First-principles data

At the DFT (PBEsol) level, a neutral missing In atom (VIn) (site 2 of 2) in ordered In₀.₆₂₅Ga₀.₃₇₅Te (No. 139) (32-site supercell) shows an average DOS within approximately ±0.4 eV of the Fermi level of 0.378 states/eV per atom.